According to optB86b-vdW, S in P3221 has a formation energy of 0.02 eV/atom. In the lab, S (monoclinic, P21/c) shows a formation enthalpy of 0.297 kJ/mol (298 K, relative to orthorhombic sulfur).
According to r²SCAN+rVV10, monoclinic Sb4As3S in Pm, #6 has a formation energy of 0.02 eV/atom.
According to r²SCAN+rVV10, MgBeSn2P4 in I-4 has a formation energy of -0.33 eV/atom.
At the r2SCAN meta-GGA level, Ag4CdIn in F-43m shows a formation energy of 0.05 eV/atom.
According to r2SCAN meta-GGA, orthorhombic BaRhIn2 in Cmcm, #63 has a formation energy of -0.59 eV/atom.
At the r2SCAN meta-GGA level, orthorhombic Cu2MgSiSe2S2 in Pmn21, #31 shows a formation energy of -0.73 eV/atom.
According to r2SCAN meta-GGA, Ti3Si in P63/mmc has a formation energy of -0.48 eV/atom.
At the r²SCAN+U level, triclinic Li4Fe(P3O9)2·4H2O in P-1, #2 shows a formation energy of -2.05 eV/atom.
According to rev-vdW-DF2, Ti2Sn in P63/mmc has a formation energy of -0.35 eV/atom.
At the r²SCAN+rVV10 level, As2O5 in P41212 shows a formation energy of -1.26 eV/atom. In experiments on As2O5 (P212121), the formation enthalpy is -918 kJ/mol (298 K).
According to r2SCAN meta-GGA, trigonal ordered Cd0.2Zn0.8Te in P3m1, #156 has a formation energy of -0.55 eV/atom.
According to HSE06+D3, monoclinic SbPOF8 in P21/c, #14 has a formation energy of -2.45 eV/atom.
At the r²SCAN+rVV10 level, Ag2CdSiS4 in Pc shows a formation energy of -0.57 eV/atom.
At the r2SCAN meta-GGA level, orthorhombic YAuGa in Pnma, #62 shows a formation energy of -0.91 eV/atom.
At the r²SCAN+rVV10 level, monoclinic CaSb2 in C2/m, #12 shows a formation energy of -0.63 eV/atom.
At the r2SCAN meta-GGA level, trigonal BaLaPd2As2 in P-3m1, #164 shows a formation energy of -1.26 eV/atom.